Computed values

Within transition-state theory on ωB97M-V//r²SCAN+rVV10, the reaction N-H* + SiCl4 → N-SiCl3* + HCl on amorphous Si3N4 film surface with NH2 and NH site densities of 4.3 and 4.3 nm⁻², respectively (1.16 nm² cell, gas at 10 Pa) (remark: r2SCAN+rVV10 missed its lab check on sticking probabilities; a lower path may exist; an adduct forms first, over the path's highest saddle; includes a surface proton's move; its edge-sharing tetrahedra may be unusually reactive; one patch of a glass that a learned potential made; the adsorbed by-product has given its proton to another atom; the slab has a lower form) is found to have a log10 of the site-normalised net rate (s⁻¹) at 150 °C, parallel reactions not considered of 2.6, a log10 of the site-normalised net rate (s⁻¹) at 250 °C, parallel reactions not considered of 2.1, a log10 of the site-normalised net rate (s⁻¹) at 350 °C, parallel reactions not considered of 1.8 and a log10 of the site-normalised net rate (s⁻¹) at 450 °C, parallel reactions not considered of 1.5.